{"formula": "amorphous Si3N4 with 4.3 NH2 and 4.3 NH per nm², carrying the product of N-H* + Ru(cymene)(chd) → N-Ru(cymene)(chd·H)*", "case": "H2 adsorbed, A = 1.16 nm², P = 10 Pa", "xc": "transition-state theory on optB88-vdW//r²SCAN+rVV10", "remark": "not checked against measurements; one patch of a glass that a learned potential made; the reference surface relaxed to a lower form; the slab has a lower form", "log10(equilibrium coverage) of the molecularly adsorbed species at 250 °C, as a fraction of sites and with reactions neglected": -8.2}